{"formula": "diamond cubic Si", "sg": "Fd-3m", "case": "Fe on Si's site, charge -1, spin 5/2, about Td symmetry, nucleus: Si with 4 Si at 2.34 to 2.36 Å, 3.86 Å from the atom with the most spin, mean of 12 alike", "xc": "PBEsol on HSE06 geometries", "remark": "not a gapped ground state in this method; the isotropic part lacks core polarization", "²⁹Si a_iso [MHz]": -4.80, "b(²⁹Si) (A∥ = a + 2b) [MHz]": -0.81}